First-principles data

Compound, System, Theory, Remark, ε∞ (mean)
tetragonal (P42/nmc) HfO2 with La on 6.25% of the cation sites and compensating vacancies on 1.56% of the O sites, "clamped to the polar phase's (001) plane at -1% biaxial strain, in its own lowest orientation, one quasi-random Hf30La2O63 cell", r2SCAN+rVV10, "not checked against measurements; the tetragonal cell is distorted, and is tetragonal only on average", 4.69
"(Sr, Mo)-codoped t-ZrO2 (P42/nmc) with dopants on 6.25% and 6.25% of cation sites, respectively", "0 GPa, Zr28Sr2Mo2O64 quasirandom supercell, single configuration", HSE06, not checked against measurements, 4.69
HfO2 with the monoclinic P21/c structure and 3.12% cationic substitution by C, "0 GPa, Hf31CO64 quasirandom supercell, single configuration", GGA-PBEsol, not checked against measurements, 4.86
tetragonal (P42/nmc) Hf0.5Zr0.5O2 with Ga on 6.25% of the cation sites and Ta on 6.25% of the cation sites, "stress-free, one quasi-random Hf14Zr14Ga2Ta2O64 cell", r2SCAN+rVV10, "not checked against measurements; the tetragonal cell is distorted, and is tetragonal only on average; the cell is held, and may deform if free", 4.89
tetragonal (P42/nmc) ZrO2 with S on 3.12% of the anion sites, "no applied stress or strain, modeled with a Zr32O62S2 cell", r2SCAN+rVV10, "not checked against measurements; the tetragonal cell is distorted, and is tetragonal only on average", 5.24
"tetragonal (P42/nmc) phase of Hf0.5Zr0.5O2 doped with Sr on 3.12% of cation sites, with 1.56% of the O sites vacant for charge compensation", "coherent with the (111) plane of the polar phase at +3% biaxial strain, in its own most stable orientation, one SQS supercell (Zr16Hf15SrO63)", r²SCAN, "not checked against measurements; the tetragonal cell is distorted, and is tetragonal only on average", 4.74
"tetragonal (P42/nmc) phase of ZrO2 doped with Al on 6.25% of cation sites, with 1.56% of the O sites vacant for charge compensation", "coherent with the (001) plane of the polar phase at -1% biaxial strain, in its own most stable orientation, one SQS supercell (Zr30Al2O63)", r²SCAN, not checked against measurements, 4.93
"tetragonal (P42/nmc) phase of ZrO2 doped with La on 12.5% of cation sites, with 3.12% of the O sites vacant for charge compensation", "0 GPa, Zr28La4O62 quasirandom supercell, single configuration", LDA, not checked against measurements, 5.46
"Zn,Mo-codoped polar orthorhombic ZrO2 (Pca2₁) with 3.12% Zn and 3.12% Mo on the cation sites", "0 GPa, Zr30ZnMoO64 quasirandom supercell, single configuration", HSE06, not checked against measurements, 4.71
tetragonal (P42/nmc) Hf0.5Zr0.5O2 with Ti on 12.5% of the cation sites, "clamped to the polar phase's (001) plane at +2% biaxial strain, in its own lowest orientation, one quasi-random Hf14Zr14Ti4O64 cell", r²SCAN, "not checked against measurements; the tetragonal cell is distorted, and is tetragonal only on average", 4.92
tetragonal (P42/nmc) HfO2 with Si on 12.5% of the cation sites, "stress-free, one quasi-random Hf28Si4O64 cell", r2SCAN+rVV10, "not checked against measurements; the tetragonal cell is distorted, and is tetragonal only on average; the cell is held, and may deform if free", 4.53
monoclinic (P21/c) Hf0.5Zr0.5O2 with Sc on 6.25% of the cation sites and compensating vacancies on 1.56% of the O sites, "stress-free, one quasi-random Hf15Zr15Sc2O63 cell", r2SCAN+rVV10, not checked against measurements, 4.69
polar Pca2₁ phase of ZrO2 with 6.25 cat.% Ni and compensating vacancies on 3.12% of O sites, "0 GPa, Zr30Ni2O62 quasirandom supercell, single configuration", r2SCAN+rVV10, not checked against measurements, 5.00
polar orthorhombic (Pca21) HfO2 with Ga on 12.5% of the cation sites and Nb on 12.5% of the cation sites, "stress-free, one quasi-random Hf24Ga4Nb4O64 cell", LDA, not checked against measurements, 5.38
"Al,Si-codoped polar orthorhombic (Pca2_1) Hf0.5Zr0.5O2 with Al on 12.5% and Si on 6.25% of the cation sites and compensating vacancies on 3.12% of the O sites", "0 GPa, Hf13Zr13Al4Si2O62 quasirandom supercell, single configuration", LDA, not checked against measurements, 5.00
polar orthorhombic (Pca21) ZrO2 with Ca on 6.25% of the cation sites and W on 6.25% of the cation sites, "stress-free, one quasi-random Zr28Ca2W2O64 cell", GGA-PBEsol, not checked against measurements, 5.57
polar Pca2₁ phase of Hf0.75Zr0.25O2 with 6.25 cat.% Sr and compensating vacancies on 3.12% of O sites, "0 GPa, Hf23Zr7Sr2O62 quasirandom supercell, single configuration", r2SCAN+rVV10, not checked against measurements, 4.69
"Gd,Ge-codoped polar orthorhombic (Pca2_1) ZrO2 with Gd on 6.25% and Ge on 3.12% of the cation sites and compensating vacancies on 1.56% of the O sites", "0 GPa, Zr29Gd2GeO63 quasirandom supercell, single configuration", LDA, not checked against measurements, 5.39
monoclinic P21/c ZrO2 co-doped with Ga (12.5%) and Ta (12.5%) on the cation sublattice, "0 GPa, Zr24Ga4Ta4O64 quasirandom supercell, single configuration", LDA, not checked against measurements, 5.35
"tetragonal (P42/nmc) phase of ZrO2 doped with Cr on 12.5% of cation sites, with 3.12% of the O sites vacant for charge compensation", "0 GPa, Zr28Cr4O62 quasirandom supercell, single configuration", HSE06, "not checked against measurements; the tetragonal cell is distorted, and is tetragonal only on average", 4.73
"tetragonal (P42/nmc) ZrO2 with La on 12.5% of the cation sites and compensating vacancies on 3.12% of the O sites, with the dopants filling adjacent cation planes in turn, normal to the polar phase's b axis", "stress-free, Zr28La4O62 cell", GGA-PBEsol, "not checked against measurements; the tetragonal cell is distorted, and is tetragonal only on average", 5.44
"Y,F-codoped polar orthorhombic HfO2 (Pca2₁) with Y on 12.5% of cation sites and F on 6.25% of anion sites", "0 GPa, Hf28Y4O60F4 quasirandom supercell, single configuration", r2SCAN+rVV10, not checked against measurements, 4.52
"cerium-doped tetragonal ZrO2 (space group P42/nmc) with clustered, neighbouring dopants occupying 12.5% of the cation sites", "no applied stress or strain, modeled with a Zr28Ce4O64 cell", r²SCAN, not checked against measurements, 5.32
"Bi-doped m-ZrO2 (P21/c), 6.25 cat% Bi, with 1.56% compensating O vacancies", "0 GPa, Zr30Bi2O63 quasirandom supercell, single configuration", HSE06, not checked against measurements, 4.60